Simulation summary

MACE-MPA-0 (machine-learned potential) run on TaNa₃O₈ (space group No. 121) (remark: doubtful: it relaxed to a cell whose proportions differ from the given one's by over 8%; without LO-TO splitting) finished: highest optical phonon frequency at Γ = 857 cm⁻¹
PET-OMAD-S (machine-learned potential) run on Y₂La₂Si₃ (space group No. 187) (remark: without LO-TO splitting) finished: highest optical phonon frequency at Γ = 308 cm⁻¹